DFT results

PBE0-D3(BJ) on r²SCAN+rVV10 geometries gives the reaction Hf-N + HCl → Hf-Cl + H-N of one molecule with one Hf-N bond in Hf₂Si₂O₅N₂ glass (for one representative 2.41 Å Hf–N bond, attacked Hf coordinated by 5 O and 3 N, leaving N by 2 Si and 2 Hf, at 90°, 97° and 129° to the breaking bond) (remark: a learned potential made the glass; the molecule falls apart with no barrier; the attacked bond doesn't fully break) a calculated cell bandgap at the Γ point after the reaction of 5.07 eV. PBE0-D3(BJ) on r²SCAN+rVV10 geometries predicts that the reaction Ge-Ge + H2S → Ge-SH + H-Ge of one molecule with one Ge-Ge bond in GeSe glass (one typical site, d(Ge–Ge) = 2.72 Å, attacked Ge bound to 2 Se + 1 Ge, leaving Ge to 2 Se + 2 Ge, ∠(attacked–leaving–neighbor) = 114°, 115°, 127°) (remark: a learned potential made the glass) has a calculated zone-center band gap of the bare supercell before adding the molecule of 1.99 eV, a calculated supercell band gap at Γ with the unreacted molecule nearby of 2.04 eV, a calculated E_g (Γ point, TS) of 2.02 eV and a calculated cell bandgap at the Γ point after the reaction of 2.08 eV. PBE0-D3(BJ) on r²SCAN+rVV10 geometries gives the reaction La-O + HCl → La-Cl + H-O of one molecule with one La-O bond in La₂Si₂O₇ glass (at a representative 2.64 Å La–O bond, with the attacked La coordinated by 8 O, and the leaving O by 1 Si and 3 La at 94°, 98° and 113° to that bond) (remark: a learned potential made the glass) a calculated zone-center band gap of the bare supercell before adding the molecule of 6.96 eV. r²SCAN+rVV10 predicts that the reaction Si-O + HCl → Si-Cl + H-O of one molecule with one Si-O bond in a-SiOCN (11 at.% H, Si₄₀O₄₀N₁₈C₁₀H₁₄ supercell) (a single typical 1.6 Å bond between the attacked Si (bound to 4 O) and the leaving O (bound to 2 Si, bond angle 142°)) (remark: the glass is a bond-switching model; the attacked bond doesn't fully break) has a calculated E_g (Γ point, TS) of 4.78 eV and a calculated cell bandgap at the Γ point after the reaction of 4.79 eV. PBE0-D3(BJ) on r²SCAN+rVV10 geometries predicts that the reaction Sn-O + NH3 → Sn-NH2 + H-O of one molecule with one Sn-O bond in amorphous ZnSnO3 (at one 2.03 Å bond picked as typical, with the attacked Sn bonded to 6 O, and the leaving O to 1 Zn and 2 Sn at angles of 106° and 128° to the bond) (remark: a learned potential made the glass) has a calculated zone-center band gap of the bare supercell before adding the molecule of 3.16 eV, a calculated supercell band gap at Γ with the unreacted molecule nearby of 3.07 eV and a calculated cell bandgap at the Γ point after the reaction of 3.00 eV. PBE0-D3(BJ) on r²SCAN+rVV10 geometries predicts that the reaction P-O + HBr → P-Br + H-O of one molecule with one P-O bond in amorphous Si₂₈B₆P₄O₇₅ (BPSG, 3 B : 2 P : 14 Si) (one bond, 1.58 Å, low-TS and low-product site, attacked P: 4 O, leaving O: 1 P, 1 Si, at 137° to the bond) (remark: the glass is a bond-switching model) has a calculated zone-center band gap of the bare supercell before adding the molecule of 7.73 eV, a calculated supercell band gap at Γ with the unreacted molecule nearby of 6.80 eV and a calculated cell bandgap at the Γ point after the reaction of 7.64 eV. PBE0-D3(BJ) on r²SCAN+rVV10 geometries predicts that the reaction Si-O + H2 → Si-H + H-O of one molecule with one Si-O bond in non-crystalline SiO₂ of normal mass density from a bond-switching simulation (one bond selected for low E_TS, r = 1.62 Å, CN(attacked Si) = 4 O, CN(leaving O) = 2 Si, θ(Si–O–Si) = 122°) (remark: the glass is a bond-switching model) has a calculated zone-center band gap of the bare supercell before adding the molecule of 8.31 eV and a calculated supercell band gap at Γ with the unreacted molecule nearby of 8.36 eV. r²SCAN+rVV10 predicts that the reaction Se-Se + H2S → Se-SH + H-Se of one molecule with one Se-Se bond in GeSe₂ glass (d(Se–Se) = 2.35 Å for a single typical bond, attacked Se: 1 Se, 1 Ge, leaving Se: 1 Se, 1 Ge, 94° to the bond) (remark: a learned potential made the glass) has a calculated zone-center band gap of the bare supercell before adding the molecule of 1.29 eV, a calculated supercell band gap at Γ with the unreacted molecule nearby of 1.30 eV and a calculated cell bandgap at the Γ point after the reaction of 1.31 eV. r²SCAN+rVV10 predicts that the reaction Ta-N + HCl → Ta-Cl + H-N of one molecule with one Ta-N bond in Ta₃N₅ glass (one bond chosen for a low-lying TS, d(Ta–N) = 1.97 Å, ∠Ta–N–Ta = 100° and 135° from this bond, 5 N on the attacked Ta, 3 Ta on the leaving N) (remark: a learned potential made the glass) has a calculated zone-center band gap of the bare supercell before adding the molecule of 1.72 eV. PBE0-D3(BJ) on r²SCAN+rVV10 geometries gives the reaction Si-O + H2 → Si-H + H-O of one molecule with one Si-O bond in Zn₂SiO₄ glass (one scissile bond of 1.65 Å chosen for a low-energy product, 4 O around the attacked Si, 1 Si and 2 Zn around the leaving O at 91° and 111° to the scissile bond) (remark: a learned potential made the glass) a calculated zone-center band gap of the bare supercell before adding the molecule of 4.85 eV and a calculated supercell band gap at Γ with the unreacted molecule nearby of 4.91 eV. PBE0-D3(BJ) on r²SCAN+rVV10 geometries predicts that the reaction Al-N + HCl → Al-Cl + H-N of one molecule with one Al-N bond in Al₃O₃N glass (one site selected for low TS energy, d(Al–N) = 1.87 Å, attacked Al with 2 O and 2 N neighbors, leaving N with 4 Al, ∠Al–N–Al = 82°, 110°, 156° from the attacked bond) (remark: a learned potential made the glass) has a calculated zone-center band gap of the bare supercell before adding the molecule of 5.35 eV. PBE0-D3(BJ) on r²SCAN+rVV10 geometries gives the reaction S-S + NH3 → S-NH2 + H-S of one molecule with one S-S bond in GeS₂ glass (d(S–S) = 2.06 Å for a single typical bond, attacked S: 1 S, 1 Ge, leaving S: 1 S, 1 Ge, 94° to the bond) (remark: a learned potential made the glass) a calculated zone-center band gap of the bare supercell before adding the molecule of 2.72 eV, a calculated supercell band gap at Γ with the unreacted molecule nearby of 2.84 eV and a calculated cell bandgap at the Γ point after the reaction of 2.87 eV.